Calculated properties

NiAl3 in Pnma, No. 62, Fe3C-type structure (c < a < b), uniaxial tension along [100]; r²SCAN; stiffness of the softest long-wavelength acoustic wave (at 10% tensile strain): 17.0 GPa
added cobalt atom in amorphous SiOₓ at x = 1.5, charge state 0, averaged over cells; DD-PBE0 on r2SCAN geometries (remark: not checked against measurements; the glass is a bond-switching model); barrier to migrate 10 Å from its lowest site: 1.35 eV
amorphous In-Ga-Zn oxide (In:Ga:Zn = 1:4:1), O atom (neighbours Ga at 1.85 Å (which has 4 O), Ga at 2.01 Å (5 O), In at 2.04 Å (6 O)), defect-free, quenched sample 7; LAK ΔSCF on r2SCAN geometries (remark: not checked against measurements; a learned potential made the glass); core-level O 1s binding-energy shift (relative to its element's mean in the defect-free film): -0.34 eV
CoSi2 in Fm-3m, No. 225, random substitution of silicon by aluminum, mean over directions with stationary atoms, defect-to-lattice-site ratio 2.9:100, or 4% of the silicon positions; r2SCAN + Kubo-Greenwood on PBEsol geometries (remark: the extrapolation to zero broadening is over 20% unsure); residual resistivity: 3.7 μΩ cm; residual resistivity per defect concentration: 1.3 μΩ cm per % of sites
Sb-for-Se substitution in a freestanding 1T-phase SnSe2 monolayer; HSE (remark: such sites, shapes and spins missed their lab check); net spin moment (charge +2): 1 μB; distance from the Sb atom to its nearest neighbour, Se (charge +2): 2.55 Å; height of the Sb atom above the sheet's outer atomic plane (charge +2): 0.88 Å; Bader charge of the Sb atom (charge +2): 0.69 e; net spin moment (charge +1): 0.0 μB; distance from the Sb atom to its nearest neighbour, Se (charge +1): 2.59 Å
Ge DB backed by three Ge atoms near the Ge(001)/Al2O3 interface, 0.6 Å into the Ge from interface 2, the lower (001) face of Ge against Al2O3, total charge 0, reaction: Ge• + H2 → Ge-H + H; HSE (remark: one path at one site in one model; an end point may not be fully relaxed; not checked against measurements); reaction energy from separated reactants to separated products: 1.55 eV
α-Al2O3(0001) (hydroxylated, bridging OH: 15.3 nm⁻²), band of the O-H stretch of weakly hydrogen-bonded OH bonded to two Al (3 modes per cell) at the reacting site after the step O-H* + HfBr4 → O-HfBr3* + HBr, simulation cell of 1.4 nm²; r2SCAN+rVV10 (remark: such values missed their lab check in r2SCAN+rVV10; the product may have lower forms; rough for a hydrogen-bonded group); anharmonic wavenumber (Morse estimate): 3481 cm-1
cubic Y2O3 in Ia-3, No. 206, Cu incorporated on the Y sublattice (CuY), on Y bonded to 6 O at 2.28 Å on average, magnetization 1 μB per cell at charge -1 and 0 μB per cell at charge -2; DD-r2SCAN + one-dimensional multiphonon theory with HSE06 coupling (remark: it has rearranged away from the named sites; depends on where the coupling is taken; such values missed their lab check badly, and real capture can be far faster); direct multiphonon capture cross-section at 300 K (electron capture at charge -1): 1.8e-17 cm²
Ni(dmap)2 adsorbed on Ni/Si-terminated NiSi(010) (axes b < a < c), dmap: 1-dimethylamino-2-propoxide; rev-vdW-DF2 (remark: this method missed its lab check; some starts fell apart, so it may be short-lived); adsorption energy (negative if bound): -3.67 eV; formation energy (against Ni(s), CH4(g), H2O(g), NH3(g) and H2(g)): 6.15 eV
bond scission step MoN(PF3)3* → Mo(PF3)3* + N* on the Mo/N-terminated (001) facet of β-Mo2N; rev-vdW-DF2 (remark: this method missed its lab check; the program warned about an electronic state); activation barrier from the adsorbed reactant: 0.15 eV
indium zinc oxide (amorphous, 1 In per 2 Zn), In atom (bonded to 6 O at 2.08 to 2.25 Å), melt-quench model no. 5, without defects; r2SCAN with semicore states (remark: such values missed their lab check, which had only other elements; a learned potential made the glass); quadrupole coupling C_Q of ¹¹⁵In: -165 MHz
PtAl2 in Fm-3m, dissolved Ca, rich limits set by the pure elements or spontaneous vacancies, ignoring other compounds; optB86b-vdW on r2SCAN geometries (remark: the same calculation in r2SCAN missed its lab check); equilibrium activation energy of diffusion by Al vacancies, from its most stable site (Pt-rich): 1.34 eV; equilibrium activation energy of diffusion by Al vacancies, from its most stable site (Al-rich): 2.67 eV
Cl-doped cubic SrTiO3 (Pm-3m) with 1.23% of the O sites substituted (6.2×10²⁰ cm⁻³), periodic neutral impurities, r2SCAN lattice of the undoped host, spin-orbit coupling neglected; TASK on r2SCAN geometries (remark: not checked against measurements; forms that distort the whole host were lower); number of free electrons per dopant: 1
wurtzite AlN in P63mc, Mn on Al's site, charge 0, spin 2, about C3v symmetry, nucleus: N with 3 Al at 1.86 to 1.89 Å and 1 Mn at 1.99 Å, 1.99 Å from the atom with the most spin, mean of 3 alike; r2SCAN on HSE06 geometries (remark: in a test radical the isotropic part was over 25% off the all-electron value); isotropic ¹⁴N hyperfine coupling a: 2.73 MHz; axial ¹⁴N hyperfine coupling b (A∥ = a + 2b): -0.70 MHz
clean m-HfO2(-111), C atom (bonded to O and W, and to O of the surface) of intact adsorbed W(CO)6, coverage 0.76 × 10¹⁴ cm⁻²; r2SCAN+rVV10; bond length C-O: 1.27 Å; bond length C-W: 2.20 Å; bond length C-O (to the surface): 1.33 Å; height above the adsorbate-free surface's top heavy atom: 1.2 Å
alpha-quartz SiO2 in P3221, Al on Si's site next to Ga on Si's site, in its lowest form at each charge; HSE (remark: the pair may not be bound; not checked against measurements); transition level above valence band (-1/-2): 3.38 eV; pressure coefficient of the transition level's height above the valence band (-1/-2): -18 meV/GPa; pressure coefficient of the transition level's depth below the conduction band (-1/-2): 123 meV/GPa
amorphous In-Ga-Zn oxide (In:Ga:Zn = 3:1:1), Zn atom (bonded to 4 O; 3.43 Å from the defect) at an O vacancy with one H 2.1 Å away (charge -1; as H on metal; the missing O was bonded to 1 In and 3 Zn; the metals nearest to the vacant site are Zn at 1.6 Å, Zn at 1.9 Å, In at 2.0 Å, Zn at 2.7 Å and Zn at 3.3 Å); HSE06 on r2SCAN geometries (remark: such values missed their lab check; a learned potential made the glass; it may ionize in a larger cell; metals trap two of the electrons, and in HSE06 such forms are almost never as stable as charge +1); quadrupole coupling C_Q of ⁶⁷Zn: 45.8 MHz
[Pd(C2H4NO2)(H2O)2]⁺(aq) + C2H4NO2⁻(aq) ⇌ [Pd(C2H4NO2)2](aq) + 2 H2O, ligand, in any protonation state: glycinate; DLPNO-CCSD(T)/CBS//B3LYP-D4 plus ωB97M-V/SMD solvation with no outer waters (remark: the same calculation in ωB97M-V/SMD missed its lab check; the method's mean absolute error on like measurements is 9.5 log units; a structure keeps a stray imaginary mode); log10 of the binding constant at 25 °C: 21.9
bare Co(0001) surface, ordered monolayer of the thiol C12H26S (R-SH → RS* + ½ H2, R = dodecyl), surface density 3.81 molecules per nm², 1 in each cell; rev-vdW-DF2 (remark: this kind of calculation missed its lab check; such changes were mostly too negative); change in work function on coating: -1.79 eV
aqueous-phase scission of the germanium–oxygen bond in Ge(OH)3-OGe(OH)3 (a molecular model for GeO2) by H3PO4, 4 additional explicit water molecules, 1 M etchant, associative mechanism; B3LYP-D4/C-PCM (remark: this method missed its lab check); Gibbs energy rise at 25 °C (between the two points that set ωB97M-V's barrier): 11.8 kJ/mol
polar orthorhombic (Pca21) Hf0.5Zr0.5O2 with Y on 6.25% of the cation sites and H on 3.12% of the anion sites, stress-free, one quasi-random Hf15Zr15Y2O62H2 cell, uniform polarization reversal with oxygen crossing the cation planes, through Pbcm; r2SCAN+rVV10 (remark: this method missed its lab check; real films switch at far lower fields); intrinsic coercive field from the path's steepest slope (forward): 14.9 MV/cm; intrinsic coercive field from the path's steepest slope (backward): 14.7 MV/cm
Ni solute at the (10-13)[1-210] symmetrical tilt grain boundary in hcp Ru, solute at the most compressed Ru site of the GB, 1 atom per 0.67 nm²; r²SCAN (remark: this method missed its lab check); segregation energy from a substitutional site in bulk Ru (negative if bound): -0.44 eV
Cu substituting for Si at the coincidence interface of Si-terminated NiSi2(111) with N-terminated TiN(111), one solute atom per 0.88 nm², matched at 7:12 surface cells, rotated by 10.9°, TiN strained by -2.8% and -2.8%; r²SCAN (remark: not checked against measurements; an idealized interface, with no sites tried inside the TiN); segregation energy from a substitutional site in bulk NiSi2 (negative if bound) (most stable site): 0.70 eV
Au self-diffusion along the Σ5 (001) twist grain boundary in fcc Au; RPBE (remark: the same calculation in r2SCAN missed its lab check; may depend on the cell's width); formation energy of the Au self-interstitial: 0.45 eV
aqueous [Ge(OH)5]⁻ + C2H4O3 ⇌ [Ge(C2H2O3)(OH)3]⁻ + 2 H2O, ligand, in any protonation state: glycolate; DLPNO-CCSD(T)/CBS//B3LYP-D4 plus ωB97M-V/SMD solvation with no outer waters (remark: not checked against measurements, and ωB97M-V/SMD's mean absolute error on binding constants is 9.3 log units); log10 of the equilibrium constant at 25 °C: 12.2
zinc-blende GaP in F-43m, Re on Ga's site, net spin 0 μB at charge 0 and 1 μB at charge -1; HISS (remark: such barriers missed their lab check, and real ones can be far lower); Marcus capture barrier (electron capture at charge 0): 0.15 eV
Ta2N in P-3m1, free-standing 1.24 nm thick (10-10) film, 14 atomic layers, both faces Ta-terminated and cut 0.89 Å above the next Ta layer, 300 K, current along [0001]; RPBE on rescaled r2SCAN geometries (remark: not checked against measurements; functionals differ widely on its moments); ballistic conductance per width: 11.5 G₀/nm; ballistic conductance per cross-sectional area: 0.712 ×10¹⁵ S/m²; ratio to the bulk's ballistic conductance per area: 0.797; ratio to the bulk's conductivity (at the same constant relaxation time): 0.364
rutile SnO2 in P42/mnm, Bi on Sn's site, in its lowest form at each charge; r²SCAN (remark: the supercell may bias an open shell's anisotropy; not checked against measurements); lowest principal value of the elastic dipole (positive if it expands the crystal) (charge 0): 10.1 eV; middle principal value of the elastic dipole (positive if it expands the crystal) (charge 0): 11.9 eV; highest principal value of the elastic dipole (positive if it expands the crystal) (charge 0): 15.5 eV
gallium zinc oxide (amorphous, 5 Ga per 1 Zn), Ga atom (bonded to 5 O; 2.55 Å from the defect) at interstitial H (charge -1; as a hydroxyl; nearest metals Ga at 2.4 Å, Ga at 2.5 Å, Ga at 2.5 Å, Ga at 2.7 Å and Ga at 2.9 Å); LAK on r2SCAN geometries (remark: such values missed their lab check; a learned potential made the glass; metals trap two of the electrons; includes a lasting rearrangement of the glass); quadrupole coupling C_Q of ⁷¹Ga: 20.6 MHz
gaseous Mo(SiMe3)F5, name: pentafluoro(trimethylsilyl)molybdenum; G0W0@ωB97X-D3(BJ)//ωB97X-D3(BJ) (remark: not checked against measurements); binding energy of occupied level 7 (counted from the highest, with levels of like energy grouped): 14.6 eV; binding energy of occupied level 8 (counted from the highest, with levels of like energy grouped): 14.7 eV; binding energy of occupied level 9 (counted from the highest, with levels of like energy grouped): 15.1 eV; binding energy of occupied level 10 (counted from the highest, with levels of like energy grouped): 15.4 eV; binding energy of occupied level 11 (counted from the highest, with levels of like energy grouped): 15.6 eV; binding energy of occupied level 12 (counted from the highest, with levels of like energy grouped): 16.7 eV
a-InGaZnO (In:Ga:Zn = 2:1:3), Zn atom (neighbours O at 1.93, 1.96, 2.00 and 2.01 Å; nearest metal Zn at 2.77 Å; 2.16 Å from the defect) at an O vacancy (charge +2; the missing O was bonded to 2 Ga and 2 Zn; nearest metals Ga at 2.1 Å, Zn at 2.2 Å, Zn at 2.4 Å, Ga at 2.4 Å and Zn at 3.2 Å); LAK ΔSCF on r2SCAN geometries (remark: not checked against measurements; a learned potential made the glass; without the cell's charged background, about 0.2 eV higher per unit of positive charge); core-level Zn 2p binding-energy shift (relative to its element's mean in the defect-free film): 0.15 eV
amorphous In-Ga-Zn oxide (In:Ga:Zn = 3:1:2), O atom (bonded to 1 In and 3 Zn; 2.91 Å from the defect) at an O vacancy holding one H (charge -1; as H on metal; the missing O was bonded to 1 In and 2 Zn; nearest metals Zn at 1.8 Å, Zn at 2.0 Å, In at 2.1 Å, In at 3.3 Å and Ga at 3.4 Å); LAK on r2SCAN geometries (remark: such values missed their lab check; a learned potential made the glass; it may ionize in a larger cell; metals trap two of the electrons, and in HSE06 such forms are almost never as stable as charge +1); quadrupole coupling C_Q of ¹⁷O: 2.55 MHz